Simulation summary

Crystal; Symmetry; System; Method; Result
A15 AlNb3; Pm-3n; point defect Mg_Al, 12.5% Mg; DFT-PBE; N(E) within ~0.4 eV of EF 1.288 states/eV per atom
alpha-TiCl3; R-3; point defect H_i⁰, 32-atom cell; DFT-r2SCAN; "N(E) within ~0.4 eV of EF 0.332 states/eV per atom; spin polarization near EF 97.69 %; total spin magnetic moment of the cell 7 μB; max. atomic spin moment ms 0.758 μB"
Ca2N; R-3m; -; MS2; N(E) within ~0.4 eV of EF 0.297 states/eV per atom
1T-TiSe2; P-3m1; Nb substituting for Ti, under -3.6% of biaxial strain in the (0001) plane, 1 in 9; optB88-vdW; N(E) within ~0.4 eV of EF 0.381 states/eV per atom
NiAs-type CrTe; -; (11-20) slab, 4.0 Å film; DFT-r2SCAN; "N(E) within ~0.4 eV of EF 0.558 states/eV per atom; spin polarization near EF 98.54 %; max. atomic spin moment ms 3.686 μB"
Pd5Ca; P6/mmm; point defect Ag_Pd (8-fold site), 1 in 30; DFT-PBEsol; N(E) within ~0.4 eV of EF 0.800 states/eV per atom
BaCaAl8; Cmmm; -; DFT-PBE; N(E) within ~0.4 eV of EF 0.301 states/eV per atom
CoFe5; Cmmm; point defect Ni_Co, 25% Ni; DFT-PBE; "N(E) within ~0.4 eV of EF 0.962 states/eV per atom; spin polarization near EF -1.27 %; total spin magnetic moment of the cell 52.43 μB; max. atomic spin moment ms 2.508 μB"